Simulation summary

When Ti2BN [Cmcm] is calculated with DFT (r2SCAN), the volume is 10.1 Å³ per atom.

When Y2NiSi3 [Fddd] is calculated with DFT (PBEsol), the bulk modulus is 113 GPa.

When KMgBO3 [P213] is calculated with hybrid DFT (HSE06), the calculated least direct gap is 6.42 eV.

When CsAg7Bi8F32 [I4/mmm] is calculated with r²SCAN0, the net moment is 0.00 μB per atom.

We ran DFT (r2SCAN) on Pd4CuAg (01-11) [P-3m1] and found that its surface energy is 1.52 J/m².

We ran r²SCAN+rVV10, with faces that a learned potential relaxed and DFT didn't on BaCu2O4 [Pnma] and found that its formation energy of a 5 nm particle, from slabs that a learned potential relaxed and DFT didn't is -1.347 eV per atom.

We ran DFT (r2SCAN) on Ni12Zn9Sn2Ge [P-3m1] and found that its bulk modulus is 165 GPa.

When tetragonal YC2 [I4/mmm] (compare: mixture) is calculated with RPBE against the same mixture relaxed again, the energy in RPBE above the mixture of its competing phases is 65 meV per atom.